DFT results

Mg3Sb2 (P-3m1), +1.6% uniaxial strain along [0001], other dimensions held | PET-OMat-S (machine-learned potential) | wavenumber of the lowest-lying optical phonon at the Brillouin zone centre (negative if imaginary): 70.11 cm^-1
spinel CdAl$_{2}$O$_{4}$ | revPBE | wavenumber of the lowest-lying optical phonon at the Brillouin zone centre (negative if imaginary): 133.0 cm^-1